We ran rev-vdW-DF2 on the (100) surface of CaPd2In7 (I4/mmm) (6.9 Å film) and found that its density of states within about 0.2 eV of the Fermi level is 0.632 states/eV per atom.

We ran DFT-LDA on the (11-20) surface of PdSe (R3m) (21.2 Å film) and found that its density of states within about 0.2 eV of the Fermi level is 0.442 states/eV per atom.

We ran r²SCAN on the (101) surface of Ti5Ga3 (I4/mcm) (4.4 Å film) and found that its density of states within about 0.2 eV of the Fermi level is 0.646 states/eV per atom, its spin polarisation near the Fermi level is 28.21 % and its largest spin moment on one atom is 1.284 μB.

We ran r²SCAN on the (001) surface of MgPd2As (Pnma) (14.0 Å film) and found that its density of states within about 0.2 eV of the Fermi level is 0.406 states/eV per atom.

We ran WC on CoCu3Al4 (P4/mmm) and found that its density of states within about 0.2 eV of the Fermi level is 0.330 states/eV per atom, its spin polarisation near the Fermi level is -11.98 % and its largest spin moment on one atom is 0.249 μB.

When the (11-20) surface of Ta2CN (P-6m2) (4.5 Å film) is calculated with GGA-PBEsol, the density of states within about 0.2 eV of the Fermi level is 0.751 states/eV per atom.

We ran GGA-PBEsol on Hf2Co2Zn (Immm) and found that its density of states within about 0.2 eV of the Fermi level is 0.858 states/eV per atom, its shear modulus (Hill average) is 53.06 GPa, its Young's modulus (Hill average) is 144.0 GPa, its Poisson's ratio (Hill average) is 0.357, its longitudinal speed of sound in a polycrystal is 4.458 km/s and its transverse speed of sound in a polycrystal is 2.104 km/s.

When the Sr5Mg(10-10) surface (P-62m) (12.1 Å film) is calculated with TM (remark: doubtful), the density of states within about 0.2 eV of the Fermi level is 1.097 states/eV per atom.

When the Y3CTe(110) surface (Cmcm) (14.6 Å film) is calculated with r²SCAN, the density of states within about 0.2 eV of the Fermi level is 0.718 states/eV per atom.

We ran r²SCAN on a (11-20)-cut slab of WTi2VC4 (about 8 Å thick, with Ta for the outermost Ti) and found that its density of states within about 0.2 eV of the Fermi level is 0.429 states/eV per atom.

When the Ni2CuAl4(010) surface (Amm2) (6.9 Å film) is calculated with GGA-PBEsol, the density of states within about 0.2 eV of the Fermi level is 0.476 states/eV per atom.

When the ZrNiAuAl(10-10) surface (P-3m1) (14.7 Å film) is calculated with HSE, the density of states within about 0.2 eV of the Fermi level is 0.448 states/eV per atom.

When InBi2Se4 (R-3m) is calculated with r2SCAN+D3(BJ), the density of states within about 0.2 eV of the Fermi level is 0.635 states/eV per atom.

We ran vdW-DF on the LaIrAl2(11-20) surface (R3m) (10.9 Å film) and found that its density of states within about 0.2 eV of the Fermi level is 0.564 states/eV per atom.

We ran HSE on the W2Mo8Cr(100) surface (C2/m) (22.9 Å film) and found that its density of states within about 0.2 eV of the Fermi level is 0.495 states/eV per atom.

When the LaPdAuSn2(010) surface (P2_1/m) (4.6 Å film) is calculated with GGA-PBEsol, the density of states within about 0.2 eV of the Fermi level is 0.823 states/eV per atom.

When AlBiS2 (P2/c) is calculated with GGA-PBEsol, the density of states within about 0.2 eV of the Fermi level is 0.105 states/eV per atom.

We ran GGA-PBEsol on the Ti2NbC(100) surface (C2/m) (9.9 Å film) and found that its density of states within about 0.2 eV of the Fermi level is 1.049 states/eV per atom.

We ran r2SCAN+rVV10 on a 2D sheet of PtNb2S6 (C2/m) (1 layer) and found that its density of states within about 0.2 eV of the Fermi level is 0.134 states/eV per atom.

When LaZnAl (C2/m) is calculated with MS1, the density of states within about 0.2 eV of the Fermi level is 0.449 states/eV per atom.

When the Ag6Al(001) surface (I4/mmm) (13.5 Å film) is calculated with GGA-PBEsol, the density of states within about 0.2 eV of the Fermi level is 0.230 states/eV per atom.

When the (110) surface of VCo4Al5 (P4/mmm) (7.9 Å film) is calculated with DFT-LDA, the density of states within about 0.2 eV of the Fermi level is 0.724 states/eV per atom.

When the AuAl(110) surface (I4/mcm) (12.3 Å film) is calculated with r2SCAN+SOC (remark: doubtful), the density of states within about 0.2 eV of the Fermi level is 0.285 states/eV per atom.

When Zr2AlN (R-3m) is calculated with HSE, the density of states within about 0.2 eV of the Fermi level is 0.304 states/eV per atom and the mean Fermi velocity is 5.735 10⁵ m/s.

When TiRh5 (Cmmm) is calculated with r²SCAN, the density of states within about 0.2 eV of the Fermi level is 1.023 states/eV per atom.

We ran DFT-LDA on the IrRh2Pt(110) surface (P4/mmm) (9.6 Å film) and found that its density of states within about 0.2 eV of the Fermi level is 1.438 states/eV per atom.

When the InSn(001) surface (Pmmn) (20.1 Å film) is calculated with r2SCAN+SOC, the density of states within about 0.2 eV of the Fermi level is 0.410 states/eV per atom.

We ran DFT-LDA on the Zr6C2O(010) surface (Pnnm) (11.3 Å film) and found that its density of states within about 0.2 eV of the Fermi level is 0.898 states/eV per atom.

We ran HSE on a (110)-cut slab of SnAu (about 15 Å thick, with Al for the outermost Sn) and found that its density of states within about 0.2 eV of the Fermi level is 0.349 states/eV per atom.

We ran GGA-PBEsol on Zr3RhGa5 (P-62m) and found that its density of states within about 0.2 eV of the Fermi level is 0.385 states/eV per atom, its shear modulus (Hill average) is 75.18 GPa, its Young's modulus (Hill average) is 191.1 GPa, its elastic constant C11 is 213.8 GPa, its elastic constant C12 is 92.30 GPa and its elastic constant C13 is 105.3 GPa.

We ran r²SCAN on Ta2WMn (Fm-3m) and found that its density of states within about 0.2 eV of the Fermi level is 0.656 states/eV per atom and its mean Fermi velocity is 4.671 10⁵ m/s.

When the WRu3(100) surface (I4/mmm) (9.5 Å film) is calculated with AM05, the density of states within about 0.2 eV of the Fermi level is 1.008 states/eV per atom.